Simulation summary

Within LAK, a neutral Sr-site vacancy (V_{Sr}) in cubic Laves phase SrAl₂ (supercell of 48 atoms, under strontium-rich conditions) (remark: doubtful: it includes the strain energy of another functional's geometry) is found to have a formation energy of 1.83 eV. the (1 1 0) tetragonal PbBi surface in P4/mmm (7.5 Å thick) was studied in PBE, where its mean distance to the nearest neighbour equals 3.438 Å, its distance between the film's outermost nuclei equals 4.828 Å and its shortest distance between two atoms equals 3.404 Å.